When Sb substituting for Si in CdSiN2 (I-42d) (1 in 8) is calculated with HSE06, the theoretical widest band gap in the vicinity of the Fermi level is 2.291 eV and the theoretical energy separation between the highest filled and lowest empty states is 0.000 eV.

We ran PBEsol on a neutral native Cl interstitial (Clᵢ) in rock salt NaCl (Fm3̄m, #225) (32-site supercell) and found that its theoretical widest band gap in the vicinity of the Fermi level is 3.153 eV and its theoretical energy separation between the highest filled and lowest empty states is 0.736 eV. In the lab, undoped NaCl (NaCl structure, Fm-3m) shows a band gap of 8.6 eV.

When Rh substituting for Zn (Rh_Zn) in spinel zinc gallate (substitution level 1/4) is calculated with DD-PBE0, the theoretical widest band gap in the vicinity of the Fermi level is 3.589 eV, the theoretical energy separation between the highest filled and lowest empty states is 3.589 eV, the cell spin magnetic moment is 3 μB and the highest spin magnetic moment among all atomic sites is 2.087 μB.

When I substituting for Br (I_Br) in a sheet of C₃NH₅Br (substitution level 1/4) is calculated with HSE06, the theoretical widest band gap in the vicinity of the Fermi level is 4.533 eV and the theoretical energy separation between the highest filled and lowest empty states is 4.533 eV.

When Mn substituting for Fe (Mn_Fe) in rhombohedral Mg₂FeTaO₆ (R3, #146) (substitution level 1/4) is calculated with DD-r2SCANH (remark: not the ground state; doubtful), the theoretical widest band gap in the vicinity of the Fermi level is 2.752 eV.

We ran HSE06 on Fe substituting for Zn in ZnAl2Te4 (I-4) (1 in 5) and found that its theoretical widest band gap in the vicinity of the Fermi level is 2.198 eV, its theoretical energy separation between the highest filled and lowest empty states is 2.198 eV, its cell spin magnetic moment is 4 μB and its highest spin magnetic moment among all atomic sites is 3.539 μB.

We ran PBEsol on Cd substituting for In (Cd_In) in monoclinic InGaSSe (P2/m, #10) (substitution level 1/8) and found that its theoretical widest band gap in the vicinity of the Fermi level is 0.768 eV and its theoretical energy separation between the highest filled and lowest empty states is 0.000 eV.

When a neutral Ba interstitial in BaCuAs (P213) (24-atom cell) is calculated with PBEsol, the theoretical widest band gap in the vicinity of the Fermi level is 0.320 eV and the theoretical energy separation between the highest filled and lowest empty states is 0.000 eV.

When monoclinic Si₇C₂Ge₅ (C2, #5) is calculated with HSE06, the theoretical widest band gap in the vicinity of the Fermi level is 1.071 eV and the theoretical energy separation between the highest filled and lowest empty states is 1.071 eV.

When P substituting for S (P_S) in triclinic HfSSe (P1̄, #2) (substitution level 1/12) is calculated with HSE06+D3(BJ), the theoretical widest band gap in the vicinity of the Fermi level is 1.258 eV and the theoretical energy separation between the highest filled and lowest empty states is 0.000 eV.

When a neutral Te vacancy (V_Te) (site 2 of 2) in orthorhombic Hg₄SeTe₃ (Pmn2₁, #31) (32-site supercell) is calculated with HISS, the theoretical widest band gap in the vicinity of the Fermi level is 0.852 eV and the theoretical energy separation between the highest filled and lowest empty states is 0.852 eV.

We ran r2SCAN+rVV10 on Fe substituting for Se (Fe_Se) in orthorhombic SrSeO₃ (strontium selenite) (Pnma, #62) (substitution level 1/8) and found that its theoretical widest band gap in the vicinity of the Fermi level is 0.993 eV and its theoretical energy separation between the highest filled and lowest empty states is 0.993 eV.

When Li substituting for P (Li_P) (site 1 of 2) in orthorhombic cadmium diphosphide (substitution level 1/16) is calculated with HSE06, the theoretical widest band gap in the vicinity of the Fermi level is 1.514 eV and the theoretical energy separation between the highest filled and lowest empty states is 1.514 eV. Experiment gives undoped CdP2 (phase not stated) a band gap of 1.93 eV (approximate).

When Br substituting for I (Br_I) in monoclinic SrHOI (C2/m, #12) (12.5% Br doping) is calculated with HSE06, the theoretical widest band gap in the vicinity of the Fermi level is 4.845 eV and the theoretical energy separation between the highest filled and lowest empty states is 4.845 eV.

When orthorhombic Li₃ClI₂ (Imm2, #44) is calculated with HSE06, the theoretical widest band gap in the vicinity of the Fermi level is 5.163 eV and the theoretical energy separation between the highest filled and lowest empty states is 5.163 eV.

We ran PBE0 on Zn substituting for Ga (Zn_Ga) (site 1 of 2) in triclinic MnGa₂S₃Te (P1, #1) (substitution level 1/10) (remark: doubtful) and found that its theoretical widest band gap in the vicinity of the Fermi level is 1.647 eV.

When rhombohedral Sr₃Bi₂ (tristrontium dibismuthide) (R3̄c, #167) is calculated with HSE06, the theoretical widest band gap in the vicinity of the Fermi level is 1.007 eV and the theoretical energy separation between the highest filled and lowest empty states is 1.007 eV.

When O substituting for S (O_S) (site 1 of 2) in monoclinic MgCu₂SiS₃Se (Cm, #8) (substitution level 1/15) is calculated with HSE06, the theoretical widest band gap in the vicinity of the Fermi level is 2.677 eV and the theoretical energy separation between the highest filled and lowest empty states is 2.677 eV.

When orthorhombic SrCaGa₄O₈ (Imm2, #44) is calculated with OFR2, the theoretical widest band gap in the vicinity of the Fermi level is 3.062 eV and the theoretical energy separation between the highest filled and lowest empty states is 3.062 eV.

We ran mTASK on As substituting for P (As_P) (site 3 of 8) in monoclinic In₂GaAlP₄ (Pm, #6) (substitution level 1/16) and found that its theoretical widest band gap in the vicinity of the Fermi level is 2.441 eV and its theoretical energy separation between the highest filled and lowest empty states is 2.441 eV. Experimentally, undoped Al0.25Ga0.25In0.5P (alloy, F-43m) has a band gap of 2.25 eV (disordered alloy, at direct-indirect crossover composition).

We ran HSE06 on B substituting for Ge (B_Ge) (site 1 of 2) in monoclinic CuGe₂P₃ (Cc, #9) (substitution level 1/12) and found that its theoretical widest band gap in the vicinity of the Fermi level is 0.588 eV and its theoretical energy separation between the highest filled and lowest empty states is 0.000 eV. In experiments on undoped CuGe2P3 (phase not stated), the band gap is 0.9 eV (298 K).

We ran r2SCAN on Ca substituting for Pb (Ca_Pb) in rock salt lead(II) telluride (substitution level 1/16) and found that its theoretical widest band gap in the vicinity of the Fermi level is 1.113 eV and its theoretical energy separation between the highest filled and lowest empty states is 1.113 eV. Experiment gives undoped PbTe (Fm-3m) a band gap of 0.31 eV (direct).

When Ge substituting for In (Ge_In) in orthorhombic AgInHfS₄ (Imma, #74) (substitution level 1/4) is calculated with HSE06, the theoretical widest band gap in the vicinity of the Fermi level is 0.647 eV and the theoretical energy separation between the highest filled and lowest empty states is 0.000 eV.

We ran PBEsol0 on a neutral Ir vacancy (V_Ir) in cubic TiMnIrGe (F4̄3m, #216) (32-site supercell) and found that its theoretical widest band gap in the vicinity of the Fermi level is 0.760 eV, its theoretical energy separation between the highest filled and lowest empty states is 0.760 eV, its cell spin magnetic moment is 3 μB and its highest spin magnetic moment among all atomic sites is 3.970 μB.